First-principles data

Pt4GaSn in P4/mmm, Cd substituting for Ga, 1 in 4 by PBEsol → density of states within about 0.4 eV of the Fermi level 0.385 states/eV per atom
ordered CdS0.125Se0.875 in P3m1, neutral Cd-site vacancy (VCd) (site 8 of 8), 48-atom cell by MS2 → theoretical widest gap near the Fermi level 0.936 eV, theoretical gap between filled and empty levels 0.000 eV
Ba4AgGe(001) slab in C2/c, 9.2 Å film by r2SCAN → density of states within about 0.2 eV of the Fermi level 0.911 states/eV per atom
Pt9ZnIn2 in P4/mmm, Ga incorporated on the In sublattice (GaIn), 1 in 4 by PBEsol → substitution energy -0.22 eV
PtN2 in Pa-3, Mn incorporated on the Pt sublattice (MnPt), 12.5% Mn by HSE06 → lattice constant a 4.773 Å, mean distance from the doped site to its 6 nearest neighbours 2.045 Å, change in volume per atom -0.618 %
PtPdNi2(11-20) slab in R-3m, 8.0 Å film by WC → density of states within about 0.2 eV of the Fermi level 1.610 states/eV per atom, spin polarisation near the Fermi level -68.61 %, largest spin moment on one atom 0.938 μB
LiYCu2P2(10-10) slab in P-3m1, 6.8 Å film by r2SCAN → surface energy 1.59 J/m²
Mg3RhPt2(10-10) slab in P-3m1, 3.8 Å film by r2SCAN+SOC (remark: doubtful: it includes the strain energy of another functional's geometry) → surface energy 1.78 J/m²
PbSe2 in I4/mcm, Ti substituting for Pb, 1 in 8 by r2SCAN → substitution energy -0.18 eV
Sc2FeRuCo4C2 in I4/mmm by r2SCAN+SOC → density of states within about 0.4 eV of the Fermi level 0.502 states/eV per atom, largest spin moment on one atom 1.854 μB, largest orbital moment on one atom, in size 0.050 μB
NiAs-type AlP in P63/mmc, Te incorporated on the P sublattice (TeP), 1 in 18 by PBEsol (remark: doubtful) → substitution energy 0.47 eV
AgPbBr3 in Pm, neutral Br-site vacancy (VBr) (site 1 of 3), 35-atom cell by r2SCAN+rVV10 → theoretical widest gap near the Fermi level 1.249 eV, theoretical gap between filled and empty levels 0.877 eV
Co2Te2ClBr in Pmm2 by HISS → theoretical band gap 0.00 eV
Ge5Si2 in Cm, B incorporated on the Si sublattice (BSi) (site 3 of 4), 1 in 12 by r2SCAN+SOC (remark: doubtful: it includes the strain energy of another functional's geometry) → substitution energy 0.97 eV
Hf2V2C3 in C2/m, (001) surface, 14.9 Å film by PBEsol → density of states within about 0.2 eV of the Fermi level 0.510 states/eV per atom, spin polarisation near the Fermi level 5.02 %, largest spin moment on one atom 0.574 μB
Mn5FeCo4(110) slab in P4/mmm, 4.0 Å film by MEAM (force field) → surface energy 1.56 J/m²
ordered Ga0.875Al0.125Te0.25Se0.75 in P3m1, Cd incorporated on the Ga sublattice (CdGa) (site 3 of 7), 1 in 28 by r2SCAN+D3(BJ)-ATM (remark: doubtful: the moment doesn't fit the electron count, so bands are partly filled on this k-mesh) → net spin moment of the cell 0.838 μB, largest spin moment on one atom 0.078 μB
CsO in Cmce, (110) surface, 10.6 Å film by r2SCAN+D4 → theoretical smallest direct gap 1.603 eV
BaAl2Se2Te2 in Cccm by HSE06+BSE → refractive index at 589 nm with excitons 2.673
CaCu2As2 in P-3m1 by r2SCAN+D3(BJ)-ATM → density of states within about 0.4 eV of the Fermi level 0.626 states/eV per atom
Li2ZnSiS4(100) slab in I-4, 8.3 Å film by HSE06 → mean distance to the nearest neighbour 2.202 Å, distance between the film's outermost nuclei 8.310 Å, shortest distance between two atoms 2.077 Å
stannite-type Cu2HgSiTe4(100) slab, 15.2 Å film by r2SCAN (remark: doubtful: it includes the strain energy of another functional's geometry) → surface energy 0.49 J/m²
Mg2AgGaS4 in I-42m by HSE06 → theoretical widest gap near the Fermi level 3.307 eV, theoretical gap between filled and empty levels 3.307 eV
Pd4Au3Sn in I4/mmm, (100) surface, 4.2 Å film by HSE12s (remark: doubtful: it includes the strain energy of another functional's geometry) → surface energy 1.12 J/m²
kotulskite (PdTe), I incorporated on the Te sublattice (ITe), 1 in 16 by r2SCAN+SOC (remark: doubtful: it includes the strain energy of another functional's geometry) → substitution energy 0.48 eV
Mg2CdHgSe4 in Cm, (010) surface, 6.4 Å film by HISS+SOC → theoretical band gap 2.95 eV
TiTaSi in P31m, neutral Ta-on-Ti antisite, 27-atom cell, from the pure elements by PBEsol → formation energy 0.76 eV
LaScAl2 in P4/mmm by HSE06 → elastic constant C33 111.1 GPa, elastic constant C44 65.46 GPa, Poisson's ratio (Hill average) 0.242
KAuCdS2 in P2/c by SCAN+rVV10 → mean electron effective mass 0.42 electron masses
TaNb2Mo7W in Cm by PBEsol → density of states within about 0.4 eV of the Fermi level 0.522 states/eV per atom, energy of mixing from TaNb2W8 and TaNb2Mo8 in the C2/m structure -0.762 meV/atom
W2Co(101) slab in I4/mcm, 11.1 Å film by SevenNet-l3i5 (machine-learned potential) → surface energy 3.92 J/m²
MgPd5Zn2 in I4/mmm by BEEF-vdW → density of states within about 0.2 eV of the Fermi level 0.215 states/eV per atom